Simulation summary

Q: What does harmonic transition-state theory on optB88-vdW//rev-vdW-DF2 give for AlF2I* dissociation to AlF2* + I* on the IrAl(110) surface exposing both Al and Ir (remark: the same calculation in rev-vdW-DF2 missed its lab check on barriers; DFT didn't follow the whole path)?
A: The log10(k_rev/s⁻¹) at 300 °C, per site at unit coverages is 9.0 and the log10 of the reactive sticking coefficient at 300 °C is 0.0.

Q: What does harmonic transition-state theory on rev-vdW-DF2 give for the reaction CCHCHCCHC* → CCHCHC* + CHC* on Rh(111) precovered with 4.0 N per nm² (1.01 nm² cell) (remark: this method missed its lab check on clean surfaces' barriers)?
A: The log10(k_rev/s⁻¹) at 300 °C, per site at unit coverages is 3.1.

Task: estimate the harmonic transition-state theory on RPBE//rev-vdW-DF2 result for the reaction HCl* → Cl* + H* on Ir(111) precovered with 6.8 Cl per nm² (1.03 nm² cell).
Answer: log10(k_rev/s⁻¹) at 300 °C, per site at unit coverages 6.5

Task: estimate the harmonic transition-state theory on r2SCAN+rVV10//rev-vdW-DF2 result for the reaction AlH(CH3)2F* + RhF5* → Rh(CH3)F5* + AlH(CH3)F* on Al/Rh-terminated RhAl(110) (remark: the same calculation in rev-vdW-DF2 missed its lab check on barriers; only an estimate, as no saddle converged).
Answer: log10(k_rev/s⁻¹) at 300 °C, per site at unit coverages 13.1

Task: estimate the harmonic transition-state theory on rev-vdW-DF2 result for the surface reaction Al(CH3)I_ads → AlI_ads + CH3_ads over Mo(321) (remark: this method missed its lab check on barriers; no saddle, as the path falls straight to the products; a reactant or product has no intact minimum).
Answer: log10(k_rev/s⁻¹) at 300 °C, per site at unit coverages 3.3

Q: What does harmonic transition-state theory on rev-vdW-DF2 give for SiH2Cl* → SiH2* + Cl* on the Si-terminated (10-11) surface of hexagonal MoSi2 (remark: this method missed its lab check on barriers; the path may rise further; only an estimate, as no saddle converged)?
A: The log10(k_rev/s⁻¹) at 300 °C, per site at unit coverages is 7.4.

Task: estimate the harmonic transition-state theory on RPBE//rev-vdW-DF2 result for the reaction SiCl3F* → SiCl3* + F* on Si-terminated Mo3Si(110) (remark: DFT didn't follow the whole path).
Answer: log10(k_rev/s⁻¹) at 300 °C, per site at unit coverages 0.7 and log10 of the reactive sticking coefficient at 300 °C -12.8

Task: estimate the harmonic transition-state theory on RPBE//rev-vdW-DF2 result for the elementary step AlH3* + ScI3* → AlH3I* + ScI2* on Al/Sc-terminated Al3Sc(111) (remark: a pose with a barely broken bond is lower; the barrier may be too low, as DFT didn't follow the whole path).
Answer: log10(k_rev/s⁻¹) at 300 °C, per site at unit coverages 10.8

Q: What does harmonic transition-state theory on rev-vdW-DF2 give for cleavage of iodine from surface-bound Al(CH3)2ClI, with Al(CH3)2Cl and I both staying adsorbed, on Al3Ti(110) terminated by aluminum (remark: this method missed its lab check on barriers; an adsorbate has partly split)?
A: The log10(k_rev/s⁻¹) at 300 °C, per site at unit coverages is 7.9.

Task: estimate the harmonic transition-state theory on optB88-vdW//rev-vdW-DF2 result for the reaction SiCl3OC(CH3)(CHC(CH3)(O))* → acac* + SiCl3* on Si-terminated NiSi2(111) (acac: acetylacetonate) (remark: the same calculation in rev-vdW-DF2 missed its lab check on barriers; only an estimate, as no saddle converged).
Answer: log10(k_rev/s⁻¹) at 300 °C, per site at unit coverages -0.6 and log10 of the reactive sticking coefficient at 300 °C -1.0

Task: estimate the harmonic transition-state theory on optB88-vdW//rev-vdW-DF2 result for the formation of NH2* and HF* from NH3* and F* on the (001) facet of β-Mo2N terminated by both molybdenum and nitrogen (remark: the same calculation in rev-vdW-DF2 missed its lab check on barriers).
Answer: log10(k_rev/s⁻¹) at 300 °C, per site at unit coverages 11.6

Task: estimate the harmonic transition-state theory on rev-vdW-DF2 result for the reaction SiO* → O* + Si* on Si-terminated TaSi2(10-12) (remark: this method missed its lab check on barriers; the surface itself rearranges).
Answer: log10(k_rev/s⁻¹) at 300 °C, per site at unit coverages 5.4

Q: What does harmonic transition-state theory on RPBE//rev-vdW-DF2 give for the Cu(111)-mediated dissociation BH2N(C(CH3)(NCH(CH3)2))(CH(CH3)2)_ad → BHN(C(CH3)(NCH(CH3)2))(CH(CH3)2)_ad + H_ad?
A: The log10(k_rev/s⁻¹) at 300 °C, per site at unit coverages is 10.1 and the log10 of the reactive sticking coefficient at 300 °C is -19.6.

Task: estimate the harmonic transition-state theory on optB88-vdW//rev-vdW-DF2 result for scission of surface-bound CNH into surface-bound NH and a carbon adatom on the Ni/Si termination of NiSi(111) (remark: the same calculation in rev-vdW-DF2 missed its lab check on barriers; the surface itself rearranges).
Answer: log10(k_rev/s⁻¹) at 300 °C, per site at unit coverages -2.8

Task: estimate the harmonic transition-state theory on rev-vdW-DF2 result for the reaction CH2N* → HCN* + H* on Si/Ti-terminated C54-TiSi2(131) (axes a < b < c) (remark: this method missed its lab check on barriers; the surface itself rearranges).
Answer: log10(k_rev/s⁻¹) at 300 °C, per site at unit coverages 9.1

Q: What does harmonic transition-state theory on RPBE//rev-vdW-DF2 give for SiFI2* → SiI2* + F* on the Si-terminated tetragonal WSi2(112) surface (remark: a pose with a barely broken bond is lower)?
A: The log10(k_rev/s⁻¹) at 300 °C, per site at unit coverages is 1.9.